First-principles data

Crystal & Space group & Case & Functional & Calculated E$_g$ [eV] \\
\hline
ZnGaF$_5$ & Immm & +3% uniaxial deformation along [100], cell otherwise fixed & HSE & 6.30 \\